Calculated properties

ZnAgZr₂ (space group P4/mmm, No. 123)
functional: r2SCAN
C_abs/V of a small sphere in water (400–700 nm): 20 μm²/μm³
C_abs/V of a small sphere in water (700–1350 nm): 5.2 μm²/μm³

InMg₄Ba₅ (space group P4/mmm, No. 123)
functional: r2SCAN
C_abs/V of a small sphere in water (400–700 nm): 29 μm²/μm³
C_abs/V of a small sphere in water (700–1350 nm): 9.9 μm²/μm³

Rb (space group I4₁/amd, No. 141)
functional: r2SCAN
C_abs/V of a small sphere in water (400–700 nm): 29 μm²/μm³
C_abs/V of a small sphere in water (700–1350 nm): 74 μm²/μm³

Cu₂Pd₇Sr₃ (space group R3̄m, No. 166)
functional: r2SCAN
C_abs/V of a small sphere in water (400–700 nm): 18 μm²/μm³
C_abs/V of a small sphere in water (700–1350 nm): 4.3 μm²/μm³

Ni4CuZn3 (space group R-3m)
functional: r2SCAN
C_abs/V of a small sphere in water (400–700 nm): 24 μm²/μm³
C_abs/V of a small sphere in water (700–1350 nm): 5.0 μm²/μm³

Pb₂Mg₄Cs (space group R3̄m, No. 166)
functional: r2SCAN
C_abs/V of a small sphere in water (400–700 nm): 12 μm²/μm³
C_abs/V of a small sphere in water (700–1350 nm): 3.2 μm²/μm³

MgZr3O (space group Cmcm)
functional: r2SCAN
C_abs/V of a small sphere in water (400–700 nm): 16 μm²/μm³
C_abs/V of a small sphere in water (700–1350 nm): 4.7 μm²/μm³

PtRhY (space group Imma, No. 74)
functional: r2SCAN
C_abs/V of a small sphere in water (400–700 nm): 13 μm²/μm³
C_abs/V of a small sphere in water (700–1350 nm): 3.8 μm²/μm³

In₅Ni₂Y₄ (space group P2/m, No. 10)
functional: r2SCAN
C_abs/V of a small sphere in water (400–700 nm): 19 μm²/μm³
C_abs/V of a small sphere in water (700–1350 nm): 5.4 μm²/μm³

BaCaAg2Au2 (space group P-3m1)
functional: r2SCAN
C_abs/V of a small sphere in water (400–700 nm): 35 μm²/μm³
C_abs/V of a small sphere in water (700–1350 nm): 8.1 μm²/μm³

PbRhCeH₂ (space group P6₃/mmc, No. 194)
functional: r2SCAN
C_abs/V of a small sphere in water (400–700 nm): 14 μm²/μm³
C_abs/V of a small sphere in water (700–1350 nm): 10 μm²/μm³

GaPdSc₂ (space group Fm3̄m, No. 225)
functional: r2SCAN
C_abs/V of a small sphere in water (400–700 nm): 18 μm²/μm³
C_abs/V of a small sphere in water (700–1350 nm): 12 μm²/μm³